DFT results

We ran HSE06+D3(BJ) on C2As2F12N2Te4 (P2_1/c) (under 8 GPa pressure) (remark: doubtful: the cell isn't fully relaxed) and found that its calculated energy band gap is 1.80 eV. We ran PET-OMat-S (machine-learned potential) on Ni2YGe (P6_3/mmc) and found that its compression modulus is 101 GPa. When ZnSiO3 ilmenite (uniaxial strain ∥ [0001]: +3.6%) is calculated with HSE06 hybrid DFT (remark: doubtful), the hole effective mass (harmonic mean over directions) is 1.640 m_e. We ran HSE06 hybrid DFT on Al3Ni2CoZr2Hf (Amm2) (biaxially strained by -2% in the (001) plane) and found that its calculated energy band gap is 0.00 eV. We ran PET-OMat-S+D3(BJ) (machine-learned potential) on TiCu2MgTe4 (I-42m) and found that its enthalpy of formation is -0.30 eV per atom. When AgLaCaSSe2 (Cmcm) is calculated with r2SCAN meta-GGA, the calculated E_g (direct) is 2.118 eV. We ran mBJ on ordered Si1.5Ge0.5C3 (Cm) (uniaxial strain ∥ [100]: -1.2%) and found that its calculated energy band gap is 1.32 eV. When TaReGe (P-62m) is calculated with GGA-PBEsol, the volume is 15.2 Å³/atom. When Al2YLaO6 (P4/mmm) is calculated with SCAN (remark: doubtful: it includes the strain energy of another functional's geometry), the enthalpy of formation is -3.68 eV per atom. When SnInLa4Ge4 (P4/m) is calculated with r2SCAN meta-GGA (remark: doubtful), the density of states within about 0.2 eV of the Fermi energy is 0.451 states/eV per atom. We ran r2SCAN meta-GGA on ordered Ga2.5Al0.5NSb2 (P3m1) and found that its theoretical density is 5.367 g/cm3, its mean nearest-neighbor separation is 2.328 Å, its lattice parameter along the a axis is 4.017 Å, its unit-cell parameter c is 19.71 Å and its average Sb-site bond length (4 nearest neighbors) is 2.585 Å. We ran DFT-LDA on TlLi2Cl5 (I4mm) and found that its calculated E_g (direct) is 2.047 eV. We ran r2SCAN meta-GGA on Mn3MoSe4 (P-43m) (in the MoMn3Te4 lattice) (remark: doubtful) and found that its mean nearest-neighbor separation is 2.560 Å and its average Se-site bond length (4 nearest neighbors) is 2.600 Å. We ran r2SCAN0 on ordered CuIn0.5Al0.5S1.5Te0.25Se0.25 (P1) (under 1 GPa pressure) and found that its calculated E_g (direct) is 2.818 eV. When Ta3Mo5 (Imm2) is calculated with HSE06 hybrid DFT, the volume is 16.3 Å³/atom. We ran vdW-DF-C09 on PtCoNi (P3m1) and found that its density of states within about 0.2 eV of the Fermi energy is 1.143 states/eV per atom, its spin polarization around the Fermi energy is -66.32 % and its highest spin moment of any atom is 1.825 μ_B. When Zr2Te (Cmcm) is calculated with rev-vdW-DF2, the density of states within about 0.2 eV of the Fermi energy is 0.724 states/eV per atom. We ran HSE06 hybrid DFT on ZrBi2SnO6 (R3) (under +4.5% shear between [0001] and [1-100]) and found that its calculated energy band gap is 2.60 eV. When Fe2YCaO5 (P4/mmm) is calculated with OFR2 (remark: doubtful: it includes the strain energy of another functional's geometry), the enthalpy of formation is -2.25 eV per atom. When SnAg2Se2Te (Cmc2_1) is calculated with r2SCAN meta-GGA (remark: doubtful: the gap is so narrow that the bands may be inverted), the conduction-band effective mass is 0.04 m_e. We ran HSE06+BSE on Ca3PSb (Pmmn) and found that its median energy of optical transitions is 3.266 eV. When Li3GaN2 (Ia-3) (-3% biaxial strain in the (110) plane) is calculated with HSE06 hybrid DFT, the calculated E_g (direct) is 3.673 eV and the hole effective mass (harmonic mean over directions) is 0.714 m_e. Measurements on unstrained Li3GaN2 (Li3AlN2 type, Ia-3) find an optical gap of 4.15 eV (298 K, optical absorbance and photoacoustic). We ran r2SCAN meta-GGA on MnRu5Si4 (P4/mmm) (remark: not the ground state) and found that its lattice parameter along the a axis is 2.922 Å, its unit-cell parameter c is 14.78 Å, its theoretical density is 8.851 g/cm3 and its mean nearest-neighbor separation is 2.497 Å. When CoSbS3 (C2/m) is calculated with DFT-LDA, the volume is 18.7 Å³/atom.